Computed values

Compound  System  Theory  Remark  Barrier to reach the tetragonal phase [meV per formula unit]
Ti-doped polar orthorhombic Hf0.5Zr0.5O2 (Pca2₁) with Ti on 12.5% of cation sites  biaxially strained (+2%) (001) film, single Hf14Zr14Ti4O64 SQS, coherent polarization reversal through the tetragonal structure  r2SCAN+rVV10  not checked against measurements; the tetragonal structure is distorted; the reversed state isn't stable  8.9